When an ultrathin sheet of At2Sn is calculated with r²SCAN, the calculated largest Eg near the Fermi energy is 1.869 eV and the calculated E_LUMO − E_HOMO is 1.869 eV.
When a Si-for-Ga substitution (SiGa) (next to 4 Sb) in ordered In0.25Ga0.75P0.5Sb0.5 [P-4m2] (1/12 substitution) is calculated with HSE, the calculated largest Eg near the Fermi energy is 0.630 eV and the calculated E_LUMO − E_HOMO is 0.000 eV.
We ran HSE on neutral Bi on the Mo site (BiMo) in molybdenum bismuth fluoride (MoBiF6) [R-3] (32-site supercell) and found that its calculated largest Eg near the Fermi energy is 3.482 eV, its calculated E_LUMO − E_HOMO is 3.482 eV, its net spin magnetic moment per cell is 9 μB and its largest atomic spin magnetic moment is 1.998 μB.
When As4Ga7PSb2 [C2] is calculated with HSE, the calculated largest Eg near the Fermi energy is 0.911 eV and the calculated E_LUMO − E_HOMO is 0.911 eV.
We ran rSCAN on lead tin telluride (PbSn4Te5) [C2/m] and found that its calculated largest Eg near the Fermi energy is 0.307 eV and its calculated E_LUMO − E_HOMO is 0.307 eV.
When a neutral Al-on-Sc antisite (site 2 of 2) in Sc3InAl2N6 [P-3m1] (48-atom cell) is calculated with vdW-DF-cx, the calculated largest Eg near the Fermi energy is 1.249 eV and the calculated E_LUMO − E_HOMO is 1.249 eV.
We ran HISS on a Ge-for-Pb substitution (GePb) (site 4 of 4) in Pb4S3Se2Sn [Imm2] (1/12 substitution) (remark: doubtful: the cells may differ in a second way, such as a distortion that only some of them made, so their differences needn't come from the stated change) and found that its calculated largest Eg near the Fermi energy is 0.791 eV and its calculated E_LUMO − E_HOMO is 0.791 eV.
When Cd4Mg2SeTe5 [Pmm2] is calculated with r²SCAN, the calculated largest Eg near the Fermi energy is 1.577 eV and the calculated E_LUMO − E_HOMO is 1.577 eV.